Computed values

* Li2HCl (10-10) (space group R-3m), film thickness 3.8 Å: r2SCAN meta-GGA conduction band minimum below the vacuum level 2.0 eV
* β-TaNO (010) (space group P21/c), film thickness 10.1 Å: DFT (PBEsol) conduction band minimum below the vacuum level 2.5 eV
* Ge2Sc2SeTe4 (010) (space group Cm), film thickness 11.5 Å: r2SCAN meta-GGA conduction band minimum below the vacuum level 3.8 eV
* Bi2Sb2SeTe5, neutral Te vacancy (V(Te)) (next to 2 Bi and 1 Sb) in a sheet, 20-atom supercell: r²SCAN+rVV10 (remark: doubtful) conduction band minimum below the vacuum level 4.4 eV
* rutile (TiO2), (110) face, film thickness 9.7 Å: PW91 conduction band minimum below the vacuum level 6.0 eV [measured: TiO2 (rutile, P42/mnm): electron affinity 4 eV]
* InGaAlP3 (010) (space group Cm), film thickness 6.0 Å: HSE06@PBE conduction band minimum below the vacuum level 4.6 eV
* Sb2Se2Te (space group R3m), freestanding sheet, thickness of 3 layers: HSE03 (remark: doubtful) conduction band minimum below the vacuum level 4.2 eV
* GeCrTe3, Fe substituting for Cr in a sheet, 1 in 6: DFT (PBEsol) conduction band minimum below the vacuum level 4.6 eV